Calculated properties

Q: What does transition-state theory on rev-vdW-DF2//r²SCAN+rVV10 give for the reaction CoCp(CO)2 → Co(C5H5)(CO)* + CO (CoCp(CO)2 = dicarbonyl(cyclopentadienyl)cobalt) on O-terminated TiN(111) with 1 ML O on the sites of the next N layer and H on 1/3 of the O atoms (0.93 nm² cell, gas at 10 Pa) (remark: this method missed its lab check on sticking probabilities; a lower path may exist; a structure isn't fully relaxed; with estimated vibrations)?
A: The log₁₀ of the net reaction rate per surface site (s⁻¹) at 150 °C, side reactions ignored is -14.1, the log₁₀ of the net reaction rate per surface site (s⁻¹) at 250 °C, side reactions ignored is -11.6, the log₁₀ of the net reaction rate per surface site (s⁻¹) at 350 °C, side reactions ignored is -9.8 and the log₁₀ of the net reaction rate per surface site (s⁻¹) at 450 °C, side reactions ignored is -8.5.

Q: What does transition-state theory on r²SCAN+rVV10 give for the reaction Ru(chd)(CO)3 → Ru(chd)(CO)2* + CO* (Ru(chd)(CO)3 = tricarbonyl(1,3-cyclohexadiene)ruthenium) at a full inhibitor layer of acetylacetone (enol) (bound by Hacac → C5H7O2* + ½ H2; 2.7 per nm²) on clean (111) surface of copper (1.48 nm² cell, gas at 10 Pa) (remark: not checked against measurements; an unconfirmed saddle; the inhibitors move aside, over an unknown barrier; with estimated vibrations)?
A: The log₁₀ of the net reaction rate per surface site (s⁻¹) at 150 °C, side reactions ignored is -5.0, the log₁₀ of the net reaction rate per surface site (s⁻¹) at 250 °C, side reactions ignored is -4.4 and the log₁₀ of the net reaction rate per surface site (s⁻¹) at 350 °C, side reactions ignored is -4.4.

Q: What does transition-state theory on ωB97M-V//r²SCAN+rVV10 give for the reaction C3H4F3S* + H* → CF3C2H4SH at a full inhibitor layer of CF3C2H4SH (bound by CF3C2H4SH + OH* → C3H4SF3* + H2O; 3.3 per nm²) on a-HfO₂ slab with 6.7 surface OH per nm² (1.19 nm² cell) (remark: r2SCAN+rVV10 missed its lab check on layers' densities and losses; one patch of a glass that a learned potential made)?
A: The −k_B d ln k_des/d(1/T) of the gaseous product at 250 °C is 1.30 eV and the log10 of the desorption rate constant of the gaseous product in s⁻¹ at 250 °C is 5.9.

Q: What does transition-state theory on r²SCAN+rVV10 give for isopropoxodimethylaluminium adsorbed on a full inhibitor layer of aniline (bound by aniline → C6H6N* + ½ H2; 2.7 per nm²), less one molecule per cell, on bare W(110) (1.48 nm² cell) (remark: not checked against measurements; with estimated vibrations)?
A: The Arrhenius desorption activation energy of the intact molecule at 250 °C is 2.19 eV, the log10(A_des / s⁻¹) for molecular desorption at 250 °C is 19.9, the log10 of the rate constant for non-dissociative desorption in s⁻¹ at 150 °C is -6.2, the log10 of the rate constant for non-dissociative desorption in s⁻¹ at 250 °C is -1.2 and the log10 of the rate constant for non-dissociative desorption in s⁻¹ at 350 °C is 2.2.

Task: estimate the transition-state theory on rev-vdW-DF2//r²SCAN+rVV10 result for (cyclopentadienyl)tris(dimethylamido)hafnium adsorbed on a full inhibitor layer of butyl(dimethylamino)dimethylsilane (bound by SiMe2(nBu)(NMe2) → SiC8H20N* + ½ H2; 1.9 per nm²) on clean (0001) surface of ruthenium (1.57 nm² cell) (remark: not checked against measurements; with estimated vibrations).
Answer: log10 of the rate constant for non-dissociative desorption in s⁻¹ at 150 °C 12.4

Q: What does optB88-vdW//r²SCAN+rVV10 give for the reaction AlHMe2 → AlC2H6* + H* (AlHMe2 = hydridodimethylaluminium) at a full inhibitor layer of (dimethylamino)trimethylsilane (bound by SiMe3(NMe2) + H* → SiC3H9* + C2H7N; 2.8 per nm²) on a-SiO₂ slab with 4.1 surface OH per nm² (1.45 nm² cell) (remark: not checked against measurements; one patch of a glass that a learned potential made; the slab has a lower form)?
A: The transition-state level, with the zero of energy at the separated reactants is -0.10 eV, the E_TS − E_IS, with the adsorbed state as initial state (IS) is 0.69 eV, the shift of the transition-state energy by the inhibitor, inhibited less uninhibited surface, each at its best site is 0.08 eV and the E(adsorbed products) − E(separated reactants) is -2.17 eV.

Task: estimate the r²SCAN+rVV10 result for the reaction Ru(dmbd)(CO)2* + H2 → Ru(dmbd)(CO)2(H2) (which leaves the surface) on wurtzite CoO(0001) with 5.7 bridging OH per nm² (a model of cobalt's native oxide), carrying the product of Ru(dmbd)(CO)3 → Ru(dmbd)(CO)2* + CO (1.40 nm² cell).
Answer: Bader atomic charge of the O atom taking part in the reaction, at the transition state -1.22 e and Bader atomic charge of the Ru atom taking part in the reaction, at the transition state 0.80 e

Task: estimate the transition-state theory on r²SCAN+rVV10 result for MoCl5 adsorbed on a full inhibitor layer of iodoethane (bound by EtI → C2H5* + I*; 2.6 per nm²) on bare Mo(110) (1.54 nm² cell, gas at 10 Pa) (remark: not checked against measurements; the inhibitors move aside, over an unknown barrier; with estimated vibrations).
Answer: log10 θ_eq of the intact molecule at 400 °C, neglecting reactions 0.0